1. Ge6SSe2Te3 (space group C2, No. 5), (001) plane strained biaxially by -1%: MACE-MPA-0 (machine-learned potential) volume 25 Å³/atom
2. TiNiCuCd (space group P4mm, No. 99): MACE-MPA-0 (machine-learned potential) polycrystalline shear modulus in the Voigt-Reuss-Hill approximation 40.06 GPa, Hill Young's modulus E_H 106.4 GPa, elastic constant C11 142.3 GPa, elastic constant C12 103.1 GPa, elastic constant C13 79.58 GPa, elastic constant C33 125.4 GPa
3. Pb3HfTi2O9 (space group Pm): GGA-PBEsol (remark: doubtful) electron effective mass 1.01 mₑ
4. WMoS2Se2 (space group Cm, No. 8): PBE+D3(BJ) (remark: doubtful) electron effective mass 0.59 mₑ
5. Cs4As3Cl3 (space group Cm, No. 8), lattice fixed to that of Cs4P3Cl3: GGA-PBEsol computed VBM–CBM gap 0.5 eV
6. Sc4InAlN6 (space group C2/m, No. 12), under uniaxial strain of -2% in the [001] direction: LDA computed VBM–CBM gap 0.8 eV
7. Mn6SSe4Te (space group P3m1, No. 156): AM05 density of states N(E) averaged over approximately E_F ± 0.4 eV 0.468 states/eV per atom, spin polarisation near the Fermi level -28.63 %, maximum local spin moment 4.111 μB
8. VWO5 (space group I4mm): revPBE volume 17 Å³/atom
9. Ru (space group Fm-3m, No. 225): GGA-PBE density of states N(E) averaged over approximately E_F ± 0.2 eV 1.028 states/eV per atom, average electron speed at the Fermi level 7.091 10⁵ m/s
10. defect chalcopyrite MnGa2S4: PW91 maximum local spin moment 4.498 μB
11. PbMgSSe (space group R3m, No. 160), under an applied pressure of 6 GPa: GGA-PBE volumetric change -11.48 %
12. Li3Cd (space group Fm-3m, No. 225): PBE+D4 incompressibility 23 GPa
13. HfSi3O8 (space group P3m1, No. 156): MACE-MPA-0 (machine-learned potential) volume 20 Å³/atom
14. SiC4 (space group R3m, No. 160), (0001) plane strained biaxially by -1%: MEAM (force field) strain energy per atom 3.030 meV per atom, mean in-plane stress (negative in compression) -6.936 GPa
15. TiCd2 (space group P63/mmc, No. 194): GGA-PBE (remark: doubtful) total magnetic moment per atom 0.5 μ_B/atom
16. CoVSi4 (space group R-3m, No. 166): GGA-PBEsol computed VBM–CBM gap 0.0 eV
17. HfFe4As2 (space group P42/mnm, No. 136): GGA-PBE maximum local spin moment 1.750 μB
18. ZnSeO4 (space group Pnma, No. 62): HSE03 computed VBM–CBM gap 3.8 eV
19. Sr2RuNbO6 (space group I4/m, No. 87), (001) plane strained biaxially by +1.5%: GGA-PBE total magnetic moment per atom 0.1 μ_B/atom
20. FeSi-type OsSi (space group P213, No. 198): GGA-PBE polycrystalline shear modulus in the Voigt-Reuss-Hill approximation 94.76 GPa, Hill Young's modulus E_H 249.0 GPa, elastic constant C11 284.5 GPa, elastic constant C12 192.2 GPa, elastic constant C44 152.7 GPa
21. Ga4AsSb3 (space group Amm2): HSE (remark: doubtful: the gap is so narrow that the bands may be crossed or inverted) computed direct gap E_g,dir 0.067 eV [lab value: GaAs0.25Sb0.75 (alloy, F-43m): band gap = 0.68 eV (polycrystal, 300 K, optical)]
22. AgMg2OH3 (space group P4/mmm, No. 123): MACE-MPA-0 (machine-learned potential) volume 12 Å³/atom
23. TiTaCSi (space group R3m, No. 160): SevenNet-0 (machine-learned potential) polycrystalline shear modulus in the Voigt-Reuss-Hill approximation 70.72 GPa, Hill Young's modulus E_H 188.1 GPa, elastic constant C11 269.7 GPa, elastic constant C12 116.0 GPa, elastic constant C13 154.1 GPa, elastic constant C33 278.5 GPa
24. Mn2FePtZn4 (space group Pmmm, No. 47), under uniaxial strain of +2% in the [100] direction, other dimensions fixed: GGA-PBE total magnetic moment per atom 1.1 μ_B/atom